* monoclinic RbNaSiO3 (P21): derived from HSE06 and from the Bethe-Salpeter equation (on r2SCAN's bands) photon energy hν of the first singlet exciton (lowest direct HSE06 bandgap minus its binding energy) 4.97 eV
* rhombohedral SnF4 (R3m): r²SCAN net spin moment 0.00 μ_B/atom
* trigonal YSbBr6 (P312): r2SCAN+rVV10 D_calc 4.23 g/cm^3, energy relative to competing phases 10 meV per atom, atomisation energy per atom 3.39 eV atom⁻¹
* monoclinic ScOI (C2/m): r²SCAN electronic dielectric permittivity ε_el (r2SCAN meta-GGA) 4.77
* rocksalt CdS: HSE net spin moment 0.00 μ_B/atom
* Re2BeAlSi2 (P4mm): r²SCAN enthalpy of formation -0.34 eV atom⁻¹
* tetragonal SrLaOs2N4 (P4/mmm): r²SCAN atomic volume 14.4 Å3/atom
* Cs2WO4 (P-3m1): r²SCAN high-frequency dielectric constant ε_∞ 2.65, lowest zone-centre optical mode frequency -32 cm^-1, highest optical phonon frequency for q → 0 including the nonanalytic term 948 cm^-1
* rhombohedral PbPtF6 (R-3m), temperature: 600, doping: 21: a constant relaxation time in r2SCAN with spin-orbit coupling CRTA Seebeck coefficient α at an n-type doping level of 10²¹ cm⁻³ and 600 K -90 μV K⁻¹, CRTA Seebeck coefficient α at a p-type doping level of 10²¹ cm⁻³ and 600 K 195 μV K⁻¹
* TaVO5 (Cmcm): r²SCAN (remark: without LO-TO splitting) highest Γ-point phonon frequency 1063 cm^-1
* tetragonal WSBr4 (I4), start: r²SCAN: GW (G₀W₀@r2SCAN) calculated band gap E_g 2.81 eV
* orthorhombic RbTa2O2Cl4 (Pmm2): r2SCAN+rVV10 calculated band gap E_g 0.00 eV
* rhombohedral YSe (R3m): r²SCAN D_calc 5.76 g/cm^3, atomisation energy per atom 5.32 eV atom⁻¹, N(E_F) 0.208 per eV per atom
* hexagonal CaMoB4 (P6/mmm): r²SCAN calculated band gap E_g 0.00 eV
* rhombohedral Na4CaBi2 (R-3m): r2SCAN+rVV10 frequency of the lowest-lying optical mode 49 cm^-1, highest optical phonon frequency for q → 0 including the nonanalytic term 212 cm^-1, vibrational frequency of calcium moving in phase with its own copies 133 cm^-1
* alpha-LiGaO2 (R-3m): r²SCAN static dielectric constant 15.3; vs measured: LiGaO2 (Pna21): static permittivity 8.5 (for longitudinal-wave transducer element)
* tetragonal Li2SrGeO4 (I-42m): r²SCAN d_h 0.0 pC/N, maximum shear piezoelectric coefficient 17.3 pC/N, largest squared coupling factor of the thickness-shear mode 10.9 %
* FeSi-type PtGa: GGA-PBEsol logarithmically averaged phonon energy ħω_log 11.9 meV, λ × mean-squared phonon energy 50 meV²
* DySCl (Pmmn): r2SCAN+rVV10 D_calc 4.84 g/cm^3, energy relative to competing phases 21 meV per atom
* orthorhombic PdBr4Cl2 (Immm): r2SCAN+rVV10 net spin moment 0.00 μ_B/atom
* Li2MnWO6 (R-3): r²SCAN atomic volume 9.5 Å3/atom
* stishovite (SiO2): r²SCAN m_h* along the heaviest direction 1.83 m_e, splitting between the top two valence bands at the VBM 0.88 eV, minimum interband spacing to the next-higher band over near-edge electron states 1.11 eV, closest approach in energy of the top valence band to the next lower band around the VBM 0.80 eV, absolute CBM offset between spin channels 0.00 eV, abs(E_v↑ − E_v↓) 0.00 eV
* Ca2(CN2)F2 (P2/m): HSE net spin moment 0.00 μ_B/atom
* hexagonal PdBe3 (P63/mmc): GGA-PBE D_calc 5.65 g/cm^3, energy relative to competing phases 72 meV per atom, atomisation energy per atom 4.03 eV atom⁻¹, N(E_F) 0.28 per eV per atom
* GaSeBr (R3m): r²SCAN electron effective mass m* 0.20 m_e
* HfTaTc (Cmcm): isotropic Eliashberg theory in PBEsol superconducting critical temperature T_c from the isotropic Eliashberg equations 0.8 K
* Sc2HfZrSb2 (P-4m2): phonons alone in r2SCAN, at 300 K electron mean free path λ (300 K) 3.7 nm
* tetragonal NaAu4In4 (I422): r²SCAN net spin moment 0.00 μ_B/atom
* AgAuBr2 (Pccm): HSE06 with spin-orbit coupling calculated band gap E_g 2.21 eV
* monoclinic Cs2TeSeS (Cc): r2SCAN+rVV10 net spin moment 0.00 μ_B/atom
* orthorhombic Sr2Ge2Bi (Cmmm): r2SCAN+rVV10 calculated band gap E_g 0.00 eV
* grumiplucite (Bi2HgS4): r2SCAN+D4 enthalpy of formation -0.41 eV atom⁻¹